TASK predicts that near-interfacial V_O in an amorphous Y₂O₃/SiO₂ bilayer, both layers amorphous (2.7 Å into the amorphous Y2O3 from interface 1, at a site bonded to 4 Y) (remark: one site in one model; shallow levels aren't counted; the defect moves or rebonds away from this site; a lower structure may be missing) has a stable charge state at the a-Y₂O₃ VBM of 2 e and a stable charge state with the Fermi level at the conduction band minimum of a-Y₂O₃ of -2 e.